* ScAl(BO3)2 (space group P312): r2SCAN ΔHf -3.04 eV atom⁻¹
* Al₃CuHf₃Pd₂ (space group P6̄2m, hexagonal): r2SCAN net spin moment 0.00 μB per atom
* HfGeO₄ (hafnium germanate) (space group I4₁/a, tetragonal): PBEsol, quasi-harmonic to first order PBEsol thermal expansion coefficient of lattice parameter c at T = 300 K 7.0 ×10⁻⁶ K⁻¹
* H₂I₂NP (space group Cm, monoclinic): rev-vdW-DF2 ΔHf -0.16 eV atom⁻¹